| Formula | Symmetry | Theory | Remark | Result |
|---|---|---|---|---|
| Ag2BaSiTe3Se | Cm, #8 | SevenNet-l3i5 (machine-learned potential) | without LO-TO splitting | highest zone-center phonon 365 cm⁻¹ |
| ordered CdS0.75Se0.25 | Pmm2, #25 | r2SCAN | - | volume 26 Å³ per atom |